amorphous Si3N4 with 4.3 F and 4.3 NH per nm², etch step (*N)3SiF + COF2(g) → (*N)2SiF2 + *N(COF) (COF2 breaking the Si-N back bond), at the Si that starts bonded to F at 1.58, N at 1.73, N at 1.77 and N at 1.80 Å, whose 1.77 Å bond breaks, 1.16 nm² cell
functional: r2SCAN+rVV10
remark: one patch of a glass that a learned potential made; one site of one small amorphous model; the surface is metastable, as it has a lower form
Hirshfeld (stockholder) charge of the reacting silicon atom in the activated complex: 0.52 e
Hirshfeld (stockholder) charge of the reacting carbon atom in the activated complex: 0.27 e
Hirshfeld (stockholder) charge of the reacting fluorine atom in the activated complex: -0.13 e